Compound, Space group, Case, Functional, Remark, Result
Y-Ir-Sn compound YIrSn, Pnma, "geometry optimized at the r²SCAN level, axis convention b < a < c", r²SCAN + spin-orbit coupling + Boltzmann transport with a constant mean free path, not checked against measurements, "transverse orbital magnetoresistance Δρ/ρ (averaged over three axes, with field times mean free path at 100 T nm) 2.3 %; transverse orbital magnetoresistance Δρ/ρ (averaged over three axes, with field times mean free path at 1000 T nm) 56 %; longitudinal orbital magnetoresistance Δρ/ρ (averaged over three axes, with field times mean free path at 100 T nm) 0.77 %; longitudinal orbital magnetoresistance Δρ/ρ (averaged over three axes, with field times mean free path at 1000 T nm) 14 %"
"dimerized Si(100) (2×1) fully covered by OH/H pairs, one per dimer, with the OH groups in line along one side of the row", -, "C atom (in C5H8O2; bonded to O and 2 C, and to Si of the surface) of reacted acetylacetone (enol) (inserted into a surface Si-Si bond), θ = 0.85 nm⁻²", r²SCAN+rVV10, other products may be lower, bond length C-O 1.44 Å; shortest bond length C-C 1.50 Å; longest bond length C-C 1.53 Å; bond length C-Si (to the surface) 1.95 Å; height above the adsorbate-free surface's top heavy atom 0.1 Å
Si3N4, -, "N knock-on, β-Si3N4, 182-atom supercell, T = 0 K, single 20.6 eV recoil event, site not on a 3-fold axis, coordinated by 3 Si, initial velocity ≈3° from directly away from one bonded atom, 54° from the vector to a bonded atom and 93° from [0001], N lying 4.2 Å along and 0.2 Å off the recoil line", HSE06 on r²SCAN geometries, not checked against measurements, energy stored in the relaxed damage 10.39 eV
cobalt arsenide CoAs2, Pnnm, "after r2SCAN structural relaxation, unit cell with c < a < b", LAK, -, "product ρλ of resistivity and mean free path (constant mean free path, along a) 49.6 ×10⁻¹⁶ Ω m²; product ρλ of resistivity and mean free path (constant mean free path, along b) 55.8 ×10⁻¹⁶ Ω m²; product ρλ of resistivity and mean free path (constant mean free path, along c) 11.2 ×10⁻¹⁶ Ω m²; product ρλ of resistivity and mean free path (constant mean free path, from the conductivity's mean over directions) 23.6 ×10⁻¹⁶ Ω m²"
surface reaction CH3C(N)NCHO_ads → CH3C(N)NCO_ads + H_ads on single-crystal Cu(111), -, -, harmonic transition-state theory on rev-vdW-DF2, this method missed its lab check on barriers, "log10 of the forward rate constant in s⁻¹ (200 °C) 4.0; log10 of the forward rate constant in s⁻¹ (300 °C) 5.8; log10 of the forward rate constant in s⁻¹ (400 °C) 7.1; log10 of the backward rate constant in s⁻¹ (300 °C, per site at unit coverages) 7.8"
AuAl, P21/m, "Au vacancy, cell with β = 92°", r2SCAN meta-GGA, not checked against measurements; a lower path may exist; the path runs obliquely to this direction, migration volume (across (001)) 5.1 Å³; Vineyard attempt frequency (across (001)) 16 THz; magnitude of the saddle's imaginary frequency (across (001)) 1.6 THz
Ir, Fm-3m, "free-standing 1.11 nm thick (111) film, 5 atomic layers, 300 K, current along [1-21]", PBEsol on rescaled r²SCAN geometries, not checked against measurements, ballistic conductance per width (Fermi level shifted by -0.2 eV) 26.3 G₀/nm; ballistic conductance per width (Fermi level shifted by -0.1 eV) 27.1 G₀/nm; ballistic conductance per width (Fermi level shifted by +0.1 eV) 25.0 G₀/nm; ballistic conductance per width (Fermi level shifted by +0.2 eV) 23.4 G₀/nm
aqueous cleavage of the Si-O bond of Si(OH)3-OAl(OH)3⁻ (a cluster model of a silicate of Al) by HF2⁻, -, "with 3 extra explicit water molecules and 1 M etchant, via an associative route", PBE0-D3(BJ)/SMD//B3LYP-D4, "this method missed its lab check; continuum solvation is poor at so high a charge; includes the metal's uptake of water; the metal may hold too few waters; forms with a further bridge, which can be much lower, were left out", Gibbs energy of the product complex relative to the separated reactants (25 °C) 12.6 kJ/mol
silicon at the Σ5 (001) twist grain boundary in face-centered cubic rhodium, -, "solute at the Rh site with the most free volume, 1 atom per 0.72 nm²", r2SCAN meta-GGA, this method missed its lab check, segregation energy from a substitutional site in bulk Rh (negative if bound) 0.28 eV
bare TiN(100) vs. amorphous SiO2 (4.1 OH nm⁻²), -, "initial uptake of (2,4-dimethylpentadienyl)(ethylcyclopentadienyl)ruthenium after the inhibitor butylphosphonic acid (100 Pa; a full layer wherever it stays), precursor pressure of 10 Pa", transition-state theory on r²SCAN+rVV10 (no better than guessing on published processes), "this method missed its lab check on sticking probabilities; first steps on ideal surfaces, not a film's selectivity; one patch of a glass that a learned potential made; the slab has a lower form; this approach missed its lab check on selectivity; uptake on SiO2 is rough; uptake on TiN(100) may be too low", log10 of the uptake rate on TiN(100) over that on SiO2 (150 °C) -88.6; log10 of the uptake rate on TiN(100) over that on SiO2 (250 °C) -71.1; log10 of the uptake rate on TiN(100) over that on SiO2 (350 °C) -58.9
nitrided SiO2 on Si(110), -, "O atom (bonded to 2 Si at 1.62 Å with an angle of 163°; 3.1 Å from the defect's centre; 0.7 Å into the amorphous SiO2 from the interface) at a Si dangling bond (backed by three Si, a centre of the Pb family) (charge +1; 1.1 Å into the Si from the interface) in a stack", HSE06 ΔSCF, atoms' shifts narrowly missed their lab check; one small model of the interface, core-level O 1s binding-energy shift (relative to the same atom without the defect) 0.47 eV
polar Pca2₁ phase of HfO2 with 6.25 cat.% Si, -, "single-domain (001) epitaxial film at 0% in-plane biaxial strain, single Hf30Si2O64 SQS, 1 ∥ long axis, 3 ∥ polarization defined relative to the fluorite phase", DFT (PBEsol), not checked against measurements, "piezoelectric constant d33,f of a clamped film (along its normal) -4.82 pm/V"